Computed values

crystal	case	method	remark	result
amorphous In-Ga oxide (In:Ga = 1:1)	O atom (bonded to 1 In and 2 Ga at 1.89 to 2.03 Å), defect-free, quenched sample 3	r2SCAN with semicore states	such values missed their lab check; a learned potential made the glass	¹⁷O C_Q 6.32 MHz
amorphous 2:2:1 indium-gallium-zinc oxide	O atom (bonded to 1 In and 2 Ga at 1.85 to 2.11 Å), undefected host, quenched structure no. 7	DFT (r2SCAN)	such values missed their lab check; a learned potential made the glass	¹⁷O C_Q 4.58 MHz; asymmetry η_Q of the quadrupole coupling tensor 0.52